DFT results

crystal	symmetry	case	theory	remark	result
am-In2O3	-	O atom (neighbours In at 2.06 Å (which has 5 O), In at 2.15 Å (5 O), In at 2.20 Å (5 O), In at 2.33 Å (6 O)), defect-free, melt-quenched sample 6, broadened by 1 eV, energy scale aligned to the experimental peak of ZnO	LAK with a full core hole on r²SCAN geometries	such values missed their lab check; a learned potential made the glass	onset of the O K-edge absorption (where the cross-section reaches 0.25 Mb) 531.51 eV; centroid of the O K-edge absorption (over 528 to 548 eV) 538.32 eV; peak energy of the O K-edge absorption (1st of 2 peaks) 533.1 eV; peak energy of the O K-edge absorption (2nd of 2 peaks) 538.3 eV
elementary step N2O* → N2* + O* on C6H6-covered Mo(110) with 1.7 preadsorbed C6H6 per nm²	-	1.75 nm² surface supercell	r²SCAN+rVV10//rev-vdW-DF2	the same calculation in rev-vdW-DF2 missed its lab check on clean surfaces' barriers; an adsorbed state may be short-lived; it may split as it lands	activation barrier from the adsorbed reactant 0.07 eV
an adlayer of N(CH3)2 on Al-terminated Ni2Al3(10-11)	-	1.21 nm² cell	rev-vdW-DF2	-	work function (3.3 per nm²) 2.79 eV; mean Bader charge per adsorbate (3.3 per nm²) -0.93 e; work function (4.1 per nm²) 2.90 eV; mean Bader charge per adsorbate (4.1 per nm²) -0.90 e; work function (5.0 per nm²) 2.87 eV; mean Bader charge per adsorbate (5.0 per nm²) -0.90 e
monoclinic zirconium(IV) oxide	P21/c, no. 14	Si-on-Zr substitution, charge-neutral defect, Si displaced from the lattice site after relaxation	r2SCAN	-	distance from Si to O (the 7th nearest O among the neighbors of Si and of its starting site) 2.93 Å; stretching force constant between Si and O (the 7th nearest O among the neighbors of Si and of its starting site) -1.3 eV/Å²
cyclic CH2CH2CH2CH2CH2 adsorbed on the Ir(100) surface	-	-	r²SCAN+rVV10//rev-vdW-DF2	the same calculation in rev-vdW-DF2 missed its lab check on binding energies	harmonic free energy of adsorption at 10 Pa (200 °C) 0.28 eV; harmonic free energy of adsorption at 10 Pa (300 °C) 0.52 eV; harmonic free energy of adsorption at 10 Pa (400 °C) 0.77 eV
Rh	Fm-3m	in uniaxial strain normal to (110), lateral lattice held	RPBE	past the first instability in r2SCAN	true tensile stress (at 12% tensile strain) 27.6 GPa; true tensile stress (at 15% tensile strain) 29.3 GPa; true tensile stress (at 18% tensile strain) 30.0 GPa; true tensile stress (at 21% tensile strain) 29.9 GPa; true tensile stress (at 24% tensile strain) 29.8 GPa; true tensile stress (at 27% tensile strain) 29.7 GPa
NH2/NH-terminated β-Si3N4(0001) (6.0 NH2/nm², 6.0 NH/nm²)	-	etch step (*N)SnF3 + HCl(g) → *NH + SnClF3(g) (HCl breaking the last Sn-N back bond; once the site has reacted with 2 HF; Sn in place of the reacting Si atom; the site also has a dative bond to *NH; the site also has a dative bond to *NH2), 1.50 nm² supercell	rev-vdW-DF2//r²SCAN+rVV10	r2SCAN+rVV10 missed its lab check on barriers; a higher saddle may lie on the way; a proton is already shared or passed in the adsorbed state; the saddle covers only a later part of the step	activation barrier (from the adsorbed state) 1.19 eV
rutile GeO2	P42/mnm	Ru on Ge's site, charge +1, spin 3/2, about D2h symmetry, nucleus: O with 2 Ge at 1.89 Å and 1 Ru at 1.94 Å, 1.94 Å from the atom with the most spin, mean of 2 alike	HSE06	-	principal ¹⁷O hyperfine value (smallest in size) 1.36 MHz; principal ¹⁷O hyperfine value (middle in size) 4.49 MHz; principal ¹⁷O hyperfine value (largest in size) -9.04 MHz; core-polarization part of the isotropic ¹⁷O hyperfine coupling 3.49 MHz
reaction SiH2Cl2* → SiH2Cl* + Cl* on Si-terminated IrSi(011) (axes b < a < c) precovered with 2.5 CH2CHCH2 per nm²	-	1.57 nm² surface supercell	RPBE//rev-vdW-DF2	DFT didn't follow the whole path; the reactant is unbound in this method, so this means little	activation barrier from the adsorbed reactant 1.16 eV
otherwise H-covered Ge(001)-2×1	-	reaction Si2H5* + H* → SiH2* + SiH4(g) (elimination from an adsorbed fragment; the group's SiH3 leaves with the other site's H, and its Si atom bonds to that site) at the two atoms of one dimer (Ge-Si2H5 and Ge-H), 2.56 nm² cell	transition-state theory on RPBE//r²SCAN+rVV10	not checked against measurements; a lower path may exist; a spin crossing wasn't calculated	log10 of the rate constant of crossing the barrier in s⁻¹ (300 °C) -4.3; log10 of the rate constant of crossing the barrier in s⁻¹ (400 °C) -1.5; log10 of the rate constant of crossing the barrier in s⁻¹ (500 °C) 0.5
single Sr atom on suspended h-BN monolayer with a tetravacancy centred on one N whose 6 edge atoms are each terminated by one H	-	adsorption site, 74-atom periodic sheet	HSE06+rVV10 on r²SCAN+rVV10 geometries	-	highest filled level relative to the vacuum (on the atom's side) -3.52 eV; lowest empty level relative to the vacuum (on the atom's side) -1.67 eV
B substituting for Si at the metastable form of the coincidence interface of Si-terminated NiSi2(111) with N-terminated TiN(111)	-	one solute atom per 0.88 nm², matched at 7:12 surface cells, rotated by 10.9°, TiN strained by -2.8% and -2.8%	r2SCAN	this method missed its lab check; an idealized interface, with no sites tried inside the TiN; the clean interface may be only metastable; the fracture surfaces are metastable; the conductor would break within itself first	Rice-Wang change in the work of separation per solute atom (negative if embrittling) (solute on the TiN fracture surface) -0.97 eV; change in the work of separation per area (solute on the TiN fracture surface) -0.18 J/m²
cubic tantalum(IV) carbide	Fm-3m, no. 225	stretched along [110], otherwise unconstrained	r2SCAN	not checked against measurements; in r2SCAN an instability sets in before the peak	engineering tensile strain at the peak stress 37.5 %
a 3-atom Ni cluster on bare rutile TiO2(110)	-	unreacted with the surface	PBEsol	the same calculation in r2SCAN+rVV10 missed its lab check; depends on the slab's thickness	energy of the heaped or upright form less the flat-lying form 0.01 eV
one Pd atom adsorbed on O-covered TiN(111) (1 ML O at the positions of the next N plane)	-	-	rev-vdW-DF2	the same calculation in r2SCAN+rVV10 missed its lab check on metal adatoms; an idealized termination	adsorption energy from the free atom (negative if bound) -1.587 eV
CdTe (F-43m) with Na replacing 3.12% of the Cd atoms (4.5×10²⁰ cm⁻³)	-	regular array of uncharged dopant atoms, r2SCAN+rVV10-optimized cell of the undoped host, spin-orbit effects omitted	LAK on r²SCAN geometries	the same calculation in HSE06 missed its lab check	theoretical change in the band gap on doping (between the host-like band edges) 0.045 eV